DFT results

compound  space group  functional  result
Rh$_3$Sc$_2$Y  P4/mmm, No. 123  r²SCAN  nearest neighbours (Sc–Rh) 2.78 Å; nearest neighbours (Y–Rh) 2.95 Å
C12H18Cl2N2O2  P-1  r2SCAN+rVV10  nearest neighbours (H–O) 0.97 Å; nearest neighbours (C–H) 1.08 Å; nearest neighbours (C–N) 1.34 Å; nearest neighbours (C–C) 1.37 Å; nearest neighbours (H–Cl) 2.14 Å
MnPb$_5$S$_6$  C2/m, No. 12  r2SCAN+rVV10  nearest neighbours (Mn–S) 2.63 Å; nearest neighbours (Pb–S) 2.84 Å
C10H5Ag2N3O4  Cc  r2SCAN+rVV10  nearest neighbours (O–H) 1.04 Å; nearest neighbours (C–H) 1.08 Å; nearest neighbours (C–O) 1.23 Å; nearest neighbours (C–N) 1.34 Å; nearest neighbours (C–C) 1.38 Å; nearest neighbours (Ag–N) 2.10 Å
La$_2$Ni$_3$RhSb$_4$  P$\bar{4}$m2, No. 115  r²SCAN  nearest neighbours (Ni–Sb) 2.52 Å; nearest neighbours (Rh–Sb) 2.62 Å; nearest neighbours (La–Ni) 3.33 Å
CrFe$_3$Rh$_{12}$  P4/mmm, No. 123  r²SCAN  nearest neighbours (Fe–Rh) 2.65 Å; nearest neighbours (Cr–Rh) 2.67 Å; nearest neighbours (Rh–Rh) 2.67 Å
Al$_4$Sr$_3$  Immm, No. 71  r²SCAN  nearest neighbours (Al–Al) 2.62 Å; nearest neighbours (Sr–Al) 3.39 Å
As$_4$Pd$_4$V$_2$Zr  Pm, No. 6  r²SCAN  nearest neighbours (Pd–As) 2.42 Å; nearest neighbours (V–As) 2.51 Å; nearest neighbours (Zr–As) 2.72 Å